Computed values

Pt7ZnGe2 [I4/mmm]
functional: r2SCAN meta-GGA
Pt 5d orbital occupancy per atom: 9.1
Pt 5d-band center vs. EF (occupied states): -3.40 eV
Zn 3d orbital occupancy per atom: 10
Zn 3d-band center vs. EF (occupied states): -7.05 eV
Ge 4s orbital occupancy per atom: 1.4
Ge 4s-band center vs. EF (occupied states): -10.23 eV

RuW₂Te₄ [P1, No. 1]
functional: r2SCAN+rVV10
elastic constant C44: 14.0 GPa
elastic constant C55: 17.1 GPa
elastic constant C66: 17.6 GPa
elastic constant C14: 1.4 GPa
elastic constant C15: 0.6 GPa
elastic constant C16: -1.5 GPa

Sr₂Zn₅Al₃ [P4̄m2, No. 115]
functional: r2SCAN meta-GGA
free-carrier plasma frequency: 5.06 eV
root mean square (RMS) electron velocity on the Fermi surface: 6.95 ×10⁵ m/s
ρλ: 14.1 ×10⁻¹⁶ Ω m²
lowest free-carrier plasma energy: 4.33 eV
max. plasma freq.: 5.39 eV
ρ × λ (best axis): 12.2 ×10⁻¹⁶ Ω m²

Cs₇Mg₆F₁₉ [C2/m, No. 12]
functional: r2SCAN meta-GGA
average volume of cesium atoms by Bader partitioning: 32.5 Å^3
average volume of magnesium atoms by Bader partitioning: 4.5 Å^3
average volume of fluorine atoms by Bader partitioning: 15.2 Å^3

La₅Rh₂O₁₂ [C2/m, No. 12]
functional: r2SCAN meta-GGA
La 5d orbital occupancy per atom: 1.1
barycentre of the filled part of the La 5d band referenced to the valence band edge Ev: -2.79 eV
La 4f orbital occupancy per atom: 0.2
barycentre of the filled part of the La 4f band referenced to the valence band edge Ev: -1.89 eV
Rh 4d orbital occupancy per atom: 6.8
barycentre of the filled part of the Rh 4d band referenced to the valence band edge Ev: -3.78 eV

Sr₂Bi₂O₇ [Imma, No. 74]
functional: r2SCAN meta-GGA
conduction-band density-of-states effective mass: 0.31 m0
conduction band effective density of states Nc at 300 K: 4.2e+18 cm^-3
CB1–CB2 separation: 2.43 eV
mh: 2.5 m0
hole density-of-states effective mass: 6.2 m0
NV (300 K): 3.8e+20 cm^-3

Y₄ZnC₂S [P6̄m2, No. 187]
functional: r2SCAN meta-GGA
S 3p-band center vs. EF (occupied states): -3.90 eV

RbTlAu2I4 [I222]
functional: r2SCAN+rVV10
conduction-band density-of-states effective mass: 2.7 m0
conduction band effective density of states Nc at 300 K: 1.1e+20 cm^-3
CB1–CB2 separation: 0.79 eV
mh: 1.5 m0
hole density-of-states effective mass: 2.2 m0
NV (300 K): 8.2e+19 cm^-3

CeAuSiH [P3̄m1, No. 164]
functional: r2SCAN meta-GGA
Si 3p orbital occupancy per atom: 3.0
Si 3p-band center vs. EF (occupied states): -3.59 eV
H 1s orbital occupancy per atom: 1.0
H 1s-band center vs. EF (occupied states): -6.22 eV

Y₂Ag [Pnma, No. 62]
functional: r2SCAN meta-GGA
atomic volume: 27.1 A^3/atom

BiCu₃Ni₄O₁₂ [Im3̄, No. 204]
functional: r2SCAN+U
bulk modulus B: 201 GPa

La₂In₃Al₂ [C2/m, No. 12]
functional: r2SCAN meta-GGA
ρλ product along the least favorable axis: 47.1 ×10⁻¹⁶ Ω m²

TiVO₄ [C2/m, No. 12]
functional: r2SCAN+U shifted to the HSE06 gap
direct absorption onset at α = 1 μm⁻¹: 2.78 eV
computed absorption threshold measured from the band-gap energy: 0.08 eV
direct absorption onset at α = 10 μm⁻¹: 4.92 eV
direct-transition absorption coefficient α(589 nm): 0.00 per μm
ideal solar cell efficiency for a 0.5 μm thick absorber with direct absorption only: 7.1 %

NiPd₃Ga₄ [R3, No. 146]
functional: r2SCAN meta-GGA
average Ni Bader charge: -0.22 e
average Pd Bader charge: -0.58 e
average Ga Bader charge: 0.49 e

C₆H₁₀N₄O₈S₂Zn [P1̄, No. 2]
functional: HSE06 hybrid DFT
computed energy gap: 6.19 eV

Rb2KAu3Bi2 [R-3m]
functional: r2SCAN shifted to the HSE06 gap with spin–orbit coupling
computed absorption threshold measured from the band-gap energy: 0.14 eV
direct absorption onset at α = 10 μm⁻¹: 1.76 eV
direct-transition absorption coefficient α(589 nm): 36 per μm
ideal solar cell efficiency for a 0.5 μm thick absorber with direct absorption only: 28.2 %

A15 Ti₃Ir
functional: r2SCAN meta-GGA
average Ti Bader charge: 0.98 e
average Ir Bader charge: -2.94 e

LiCd₂GaS₄ [I4̄2m, No. 121]
functional: r2SCAN with spin–orbit coupling
spin-orbit split-off energy: 0.067 eV
energy separation of the spin-split valence bands: 0.00 meV
conduction-band spin splitting Δc: 0.00 meV

Ca2MgAl2Si3O12 [P-1]
functional: r2SCAN meta-GGA
hole mass along an axis tilted 20° from [110]: 6.9 m0
hole mass along an axis tilted 15° from [11̄0]: 28 m0
hole mass along an axis tilted 16° from [011̄]: 41 m0

ZrTaGa [P4/nmm, No. 129]
functional: r2SCAN meta-GGA
formation energy: -0.46 eV per atom

BaCu₃ [Pmmn, No. 59]
functional: r2SCAN meta-GGA
elastic constant C44: 16.5 GPa
elastic constant C55: 2.7 GPa
elastic constant C66: 33.5 GPa

ordered GdAgSe₀.₅S₁.₅ [Cm, No. 8]
functional: HSE06 hybrid DFT
computed energy gap: 2.03 eV

C13H17ClN4O3 [P-1]
functional: r2SCAN+rVV10
C 2p orbital occupancy per atom: 2.7
barycentre of the filled part of the C 2p band referenced to the valence band edge Ev: -5.04 eV
H 1s orbital occupancy per atom: 0.7
barycentre of the filled part of the H 1s band referenced to the valence band edge Ev: -5.47 eV
O 2p orbital occupancy per atom: 4.4
barycentre of the filled part of the O 2p band referenced to the valence band edge Ev: -3.42 eV

YCuAuGa₂ [P4/nmm, No. 129]
functional: r2SCAN meta-GGA
width of the hyperbolic frequency range: 0.00 eV
average interband ε₂ between 800 and 2500 nm: 28